{"compound": "SnIrTm", "space_group": "P-62m", "method": "r2SCAN", "remark": "4f levels left out", "theoretical fundamental gap including spin–orbit effects [eV]": 0.00}
{"compound": "Li2AuGe", "space_group": "F-43m", "method": "r2SCAN", "Bader partial charge averaged over Li sites [e]": 0.86, "Bader partial charge averaged over Au sites [e]": -1.32, "Bader partial charge averaged over Ge sites [e]": -0.41}